Compound	Space group	Method	Electronic DOS at the Fermi energy [per eV per atom]
CaAuGaAl	Cmc21	r2SCAN	0.26
rhombohedral Ag6AsCl12	R-3	r²SCAN+rVV10	0.32
TiV4Cr	P4/mmm	r2SCAN	0.99
rhombohedral Ba2PtGaO6	R-3m	r2SCAN	0.40
orthorhombic CaLa2Au3	Cmmm	r2SCAN	0.73
Y3RhPt2AlSn2	Amm2	r2SCAN	0.47
orthorhombic LaNi4Si	Cmmm	r2SCAN	0.64
cubic TaV4W	F-43m	r2SCAN	0.24
tetragonal ordered LaIn0.75Ga0.25	P4/mmm	r2SCAN	0.42
monoclinic La3PdN	P2/m	r²SCAN+rVV10	0.51
hexagonal YRuB	P-6m2	r2SCAN	0.40
orthorhombic Mo2CoRh	Pmmm	r2SCAN	0.52